Calculated properties

Ru3Ag [No. 123] was studied in r2SCAN+SOC, where its average DOS within approximately ±0.2 eV of the Fermi level equals 1.220 states/eV per atom.

Within r2SCAN meta-GGA, WCu2Pt [No. 123] (fixed WMo2Pt cell) is found to have an average DOS within approximately ±0.2 eV of the Fermi level of 1.271 states/eV per atom, an average electron speed at the Fermi level of 2.674 10⁵ m/s, a directionally averaged bare plasma frequency of 4.997 eV, a basal-plane Drude plasma energy ħω_p of 5.617 eV, a ħω_p,c of 3.436 eV and a product of resistivity and electron mean free path, averaged over directions of 7.410 10⁻¹⁶ Ω m².